Calculated properties

RPBE ΔSCF on r²SCAN+rVV10 geometries run on clean Al(111) surface, surface Al atom (bonded to 9 Al, and to C of the adsorbate; 0.1 Å above the adsorbate-free surface's top heavy atom; one of 3 alike) beside reacted CF2 (split into CF (on Al) and F (on Al)), 0.91 nm⁻² coverage (remark: its lab check passed, but had no case like this; other products may be lower) finished: BE(Al 2p3/2) relative to the Fermi edge with single-line experimental calibration = 72.55 eV, ΔBE(Al 2p3/2) vs. the substrate peak = -0.09 eV
r2SCAN meta-GGA run on a-In-Ga-O (cation ratio In:Ga = 1:2), O atom (bonded to 1 In and 2 Ga; 3.08 Å from the defect) at an O vacancy (charge +2; the missing O was bonded to 1 In and 2 Ga; nearest metals Ga at 1.7 Å, Ga at 1.9 Å, In at 2.2 Å, In at 3.2 Å and Ga at 3.5 Å) (remark: not checked against measurements; a learned potential made the glass; without the cell's charged background, about 0.2 eV higher per unit of positive charge; with the core hole its sign may differ) finished: initial-state O 1s binding energy relative to the average for oxygen in the defect-free film = -0.28 eV, initial-state oxygen 1s core-electron binding energy minus that of the same atom without the defect = -0.09 eV